First-principles data

Compound & Symmetry & System & Functional & Result \\
\hline
TaPd$_2$Zn & #123 & - & MACE-MPA-0 (machine-learned potential) & formation energy -0.45 eV per atom \\
TaRuNi$_4$ & #216 & - & DFT-PBEsol & bulk modulus 268 GPa \\
W$_2$AgRh & #25 & - & DFT-HSE06 & formation energy 0.37 eV per atom \\
Li$_2$TeIBr$_5$ & #8 & +2% uniaxial strain along [100] & PBEsol+D3(BJ) & volume 26.6 Å³ per atom \\